Computed values

Q: What does r²SCAN + spin-orbit coupling give for CB electrons in orthorhombic CsSCN in Pnma, #62?
A: The Seebeck coefficient at 300 K (doping 1e+18 per cm³) is -624 μV/K, the Seebeck coefficient at 300 K (doping 1e+19 per cm³) is -426 μV/K, the Seebeck coefficient at 300 K (doping 1e+20 per cm³) is -232 μV/K and the Seebeck coefficient at 300 K (doping 1e+21 per cm³) is -66 μV/K.

Task: estimate the r²SCAN + spin-orbit coupling result for holes in Sc2Pt3Si2 in Pbam (remark: The undoped crystal's own electrons and holes change the coefficient by 10 μV/K or more up to 10²¹ per cm³ at 300 K, up to 10²¹ at 600 K and up to 10²¹ at 900 K, and the second set's often at heavier doping and lower temperature too. Those values hang on the overlap, and on giving electrons and holes the same relaxation time. HSE06 gives these bands no gap).
Answer: Seebeck coefficient at 300 K (doping 1e+18 per cm³) 10 μV/K, Seebeck coefficient at 300 K (doping 1e+19 per cm³) 10 μV/K, Seebeck coefficient at 300 K (doping 1e+20 per cm³) 10 μV/K and Seebeck coefficient at 300 K (doping 1e+21 per cm³) 7 μV/K

Q: What does r²SCAN + spin-orbit coupling give for positive charge carriers (holes) in rock-salt RbH in Fm-3m, #225?
A: The Seebeck coefficient at 300 K (doping 1e+18 per cm³) is 639 μV/K, the Seebeck coefficient at 300 K (doping 1e+19 per cm³) is 441 μV/K, the Seebeck coefficient at 300 K (doping 1e+20 per cm³) is 248 μV/K and the Seebeck coefficient at 300 K (doping 1e+21 per cm³) is 93 μV/K.

Task: estimate the r²SCAN + spin-orbit coupling result for holes in BiCuO2 in P21/m (remark: The undoped crystal's own electrons and holes change the coefficient by 10 μV/K or more up to 10¹⁹ per cm³ at 900 K, and the second set's often at heavier doping and lower temperature too. Those values, of which some even have their sign reversed, hang on the gap, and on giving electrons and holes the same relaxation time. r2SCAN usually makes a gap too narrow. HSE06 gives these bands a gap of 1.75 eV).
Answer: Seebeck coefficient at 300 K (doping 1e+18 per cm³) 663 μV/K, Seebeck coefficient at 300 K (doping 1e+19 per cm³) 465 μV/K, Seebeck coefficient at 300 K (doping 1e+20 per cm³) 273 μV/K and Seebeck coefficient at 300 K (doping 1e+21 per cm³) 119 μV/K

Task: estimate the r²SCAN + spin-orbit coupling result for CB electrons in ilmenite-type TiZnO3 in R-3, #148.
Answer: Seebeck coefficient at 300 K (doping 1e+18 per cm³) -809 μV/K, Seebeck coefficient at 300 K (doping 1e+19 per cm³) -611 μV/K, Seebeck coefficient at 300 K (doping 1e+20 per cm³) -412 μV/K and Seebeck coefficient at 300 K (doping 1e+21 per cm³) -214 μV/K

Task: estimate the r²SCAN + spin-orbit coupling result for CB electrons in monoclinic La2P3N7 in C2/c, #15.
Answer: Seebeck coefficient at 300 K (doping 1e+18 per cm³) -601 μV/K, Seebeck coefficient at 300 K (doping 1e+19 per cm³) -404 μV/K, Seebeck coefficient at 300 K (doping 1e+20 per cm³) -217 μV/K and Seebeck coefficient at 300 K (doping 1e+21 per cm³) -96 μV/K

Task: estimate the HSE06 + spin-orbit coupling result for electrons in chalcopyrite NaPN2 in I-42d.
Answer: Seebeck coefficient at 300 K (doping 1e+18 per cm³) -477 μV/K, Seebeck coefficient at 300 K (doping 1e+19 per cm³) -282 μV/K, Seebeck coefficient at 300 K (doping 1e+20 per cm³) -112 μV/K and Seebeck coefficient at 300 K (doping 1e+21 per cm³) -29 μV/K

Q: What does HSE06 + spin-orbit coupling give for holes in Y3CuSiS7 in P63?
A: The Seebeck coefficient at 300 K (doping 1e+18 per cm³) is 573 μV/K, the Seebeck coefficient at 300 K (doping 1e+19 per cm³) is 376 μV/K, the Seebeck coefficient at 300 K (doping 1e+20 per cm³) is 189 μV/K and the Seebeck coefficient at 300 K (doping 1e+21 per cm³) is 61 μV/K.

Q: What does HSE06 + spin-orbit coupling give for CB electrons in wurtzite-derived WZn3N4?
A: The Seebeck coefficient at 300 K (doping 1e+18 per cm³) is -612 μV/K, the Seebeck coefficient at 300 K (doping 1e+19 per cm³) is -418 μV/K, the Seebeck coefficient at 300 K (doping 1e+20 per cm³) is -244 μV/K and the Seebeck coefficient at 300 K (doping 1e+21 per cm³) is -110 μV/K.

Q: What does HSE06 + spin-orbit coupling give for positive charge carriers (holes) in monoclinic PdNi3Zr2HfAs4 in Pm, #6?
A: The Seebeck coefficient at 300 K (doping 1e+18 per cm³) is 6 μV/K, the Seebeck coefficient at 300 K (doping 1e+19 per cm³) is 6 μV/K, the Seebeck coefficient at 300 K (doping 1e+20 per cm³) is 9 μV/K and the Seebeck coefficient at 300 K (doping 1e+21 per cm³) is 13 μV/K.

Task: estimate the r²SCAN + spin-orbit coupling result for holes in BaMgSiO4 in P63 (remark: The holes are so heavy that they may hop rather than move in bands, which the calculation assumes).
Answer: Seebeck coefficient at 300 K (doping 1e+18 per cm³) 774 μV/K, Seebeck coefficient at 300 K (doping 1e+19 per cm³) 576 μV/K, Seebeck coefficient at 300 K (doping 1e+20 per cm³) 377 μV/K and Seebeck coefficient at 300 K (doping 1e+21 per cm³) 180 μV/K

Task: estimate the r²SCAN + spin-orbit coupling result for positive charge carriers (holes) in orthorhombic barium tin sulfide BaSnS3 in Pnma, #62 (remark: The undoped crystal's own electrons and holes change the coefficient by 10 μV/K or more up to 10¹⁸ per cm³ at 900 K, and the second set's often at heavier doping and lower temperature too. Those values hang on the gap, and on giving electrons and holes the same relaxation time. r2SCAN usually makes a gap too narrow. HSE06 gives these bands a gap of 1.68 eV).
Answer: Seebeck coefficient at 300 K (doping 1e+18 per cm³) 620 μV/K, Seebeck coefficient at 300 K (doping 1e+19 per cm³) 423 μV/K, Seebeck coefficient at 300 K (doping 1e+20 per cm³) 229 μV/K and Seebeck coefficient at 300 K (doping 1e+21 per cm³) 58 μV/K

Q: What does r²SCAN + spin-orbit coupling give for electrons in α-ZrNI in Pmmn?
A: The Seebeck coefficient at 300 K (doping 1e+18 per cm³) is -477 μV/K, the Seebeck coefficient at 300 K (doping 1e+19 per cm³) is -279 μV/K and the Seebeck coefficient at 300 K (doping 1e+20 per cm³) is -90 μV/K.

Q: What does r²SCAN + spin-orbit coupling give for positive charge carriers (holes) in M-TaYO4 in C2/c, #15?
A: The Seebeck coefficient at 300 K (doping 1e+18 per cm³) is 629 μV/K, the Seebeck coefficient at 300 K (doping 1e+19 per cm³) is 432 μV/K, the Seebeck coefficient at 300 K (doping 1e+20 per cm³) is 241 μV/K and the Seebeck coefficient at 300 K (doping 1e+21 per cm³) is 96 μV/K.

Q: What does HSE06 + spin-orbit coupling give for positive charge carriers (holes) in orthorhombic magnesium zinc platinum oxide MgZnPtO4 in Imma, #74?
A: The Seebeck coefficient at 300 K (doping 1e+18 per cm³) is 578 μV/K, the Seebeck coefficient at 300 K (doping 1e+19 per cm³) is 380 μV/K, the Seebeck coefficient at 300 K (doping 1e+20 per cm³) is 192 μV/K and the Seebeck coefficient at 300 K (doping 1e+21 per cm³) is 60 μV/K.

Task: estimate the r²SCAN + spin-orbit coupling result for holes in Ba2Zn2Sb2O in P63/mmc (remark: The undoped crystal's own electrons and holes change the coefficient by 10 μV/K or more up to 10¹⁹ per cm³ at 900 K, and the second set's often at heavier doping and lower temperature too. Those values hang on the gap, and on giving electrons and holes the same relaxation time. r2SCAN usually makes a gap too narrow. HSE06 gives these bands a gap of 0.85 eV).
Answer: Seebeck coefficient at 300 K (doping 1e+18 per cm³) 289 μV/K, Seebeck coefficient at 300 K (doping 1e+19 per cm³) 129 μV/K and Seebeck coefficient at 300 K (doping 1e+20 per cm³) 66 μV/K

Q: What does HSE06 + spin-orbit coupling give for positive charge carriers (holes) in tetragonal UK2GeO6 in P42/m, #84 (remark: The holes are so heavy that they may hop rather than move in bands, which the calculation assumes)?
A: The Seebeck coefficient at 300 K (doping 1e+18 per cm³) is 678 μV/K, the Seebeck coefficient at 300 K (doping 1e+19 per cm³) is 480 μV/K, the Seebeck coefficient at 300 K (doping 1e+20 per cm³) is 284 μV/K and the Seebeck coefficient at 300 K (doping 1e+21 per cm³) is 109 μV/K.

Q: What does r²SCAN + spin-orbit coupling give for holes in Ag2InF5 in Cmcm (remark: The undoped crystal's own electrons and holes change the coefficient by 10 μV/K or more up to 10¹⁸ per cm³ at 900 K, and the second set's often at heavier doping and lower temperature too. Those values hang on the gap, and on giving electrons and holes the same relaxation time. r2SCAN usually makes a gap too narrow. HSE06 gives these bands a gap of 2.94 eV; The holes are so heavy that they may hop rather than move in bands, which the calculation assumes)?
A: The Seebeck coefficient at 300 K (doping 1e+18 per cm³) is 738 μV/K, the Seebeck coefficient at 300 K (doping 1e+19 per cm³) is 539 μV/K, the Seebeck coefficient at 300 K (doping 1e+20 per cm³) is 341 μV/K and the Seebeck coefficient at 300 K (doping 1e+21 per cm³) is 141 μV/K.

Task: estimate the r²SCAN + spin-orbit coupling result for positive charge carriers (holes) in monoclinic UO5Se in P21/m, #11.
Answer: Seebeck coefficient at 300 K (doping 1e+18 per cm³) 648 μV/K, Seebeck coefficient at 300 K (doping 1e+19 per cm³) 450 μV/K, Seebeck coefficient at 300 K (doping 1e+20 per cm³) 258 μV/K and Seebeck coefficient at 300 K (doping 1e+21 per cm³) 98 μV/K

Task: estimate the HSE06 + spin-orbit coupling result for electrons in Y2AgF7 in R-3m.
Answer: Seebeck coefficient at 300 K (doping 1e+18 per cm³) -480 μV/K, Seebeck coefficient at 300 K (doping 1e+19 per cm³) -285 μV/K, Seebeck coefficient at 300 K (doping 1e+20 per cm³) -117 μV/K and Seebeck coefficient at 300 K (doping 1e+21 per cm³) -19 μV/K

Task: estimate the r²SCAN + spin-orbit coupling result for holes in Ag2CdSiSe2S2 in C2 (remark: The undoped crystal's own electrons and holes change the coefficient by 10 μV/K or more up to 10¹⁸ per cm³ at 900 K, and the second set's often at heavier doping and lower temperature too. Those values hang on the gap, and on giving electrons and holes the same relaxation time. r2SCAN usually makes a gap too narrow. HSE06 gives these bands a gap of 1.70 eV).
Answer: Seebeck coefficient at 300 K (doping 1e+18 per cm³) 574 μV/K, Seebeck coefficient at 300 K (doping 1e+19 per cm³) 377 μV/K, Seebeck coefficient at 300 K (doping 1e+20 per cm³) 187 μV/K and Seebeck coefficient at 300 K (doping 1e+21 per cm³) 60 μV/K

Q: What does r²SCAN + spin-orbit coupling give for electrons in TlSbP2S6 in P21?
A: The Seebeck coefficient at 300 K (doping 1e+18 per cm³) is -560 μV/K, the Seebeck coefficient at 300 K (doping 1e+19 per cm³) is -364 μV/K, the Seebeck coefficient at 300 K (doping 1e+20 per cm³) is -188 μV/K and the Seebeck coefficient at 300 K (doping 1e+21 per cm³) is -74 μV/K.

Q: What does r²SCAN + spin-orbit coupling give for holes in BiSbTe in Pnma (remark: The undoped crystal's own electrons and holes change the coefficient by 10 μV/K or more up to 10²⁰ per cm³ at 300 K, up to 10²⁰ at 600 K and up to 10²¹ at 900 K, and the second set's often at heavier doping and lower temperature too. Those values, of which some even have their sign reversed, hang on the overlap, and on giving electrons and holes the same relaxation time. r2SCAN can close a real gap. HSE06 gives these bands no gap)?
A: The Seebeck coefficient at 300 K (doping 1e+18 per cm³) is -5 μV/K, the Seebeck coefficient at 300 K (doping 1e+19 per cm³) is -1 μV/K, the Seebeck coefficient at 300 K (doping 1e+20 per cm³) is 39 μV/K and the Seebeck coefficient at 300 K (doping 1e+21 per cm³) is 23 μV/K.

Task: estimate the r²SCAN + spin-orbit coupling result for positive charge carriers (holes) in tetragonal silver bismuth fluoride Ag5BiF8 in I-4m2, #119 (remark: The holes are so heavy that they may hop rather than move in bands, which the calculation assumes).
Answer: Seebeck coefficient at 300 K (doping 1e+18 per cm³) 787 μV/K, Seebeck coefficient at 300 K (doping 1e+19 per cm³) 588 μV/K, Seebeck coefficient at 300 K (doping 1e+20 per cm³) 390 μV/K and Seebeck coefficient at 300 K (doping 1e+21 per cm³) 192 μV/K